Computed values

Crystal  Symmetry  Case  Functional  Calculated band-gap energy [eV]
C2H12N12O4  C2/c  at 1 GPa  HSE06+D3  3.40
InTlF6  R-3  -  ωB97X  9.67
V2Pd3Zn  P4/mmm  -  SOGGA11  0.00
SrPdCuZn  R3m  -  TASK  0.00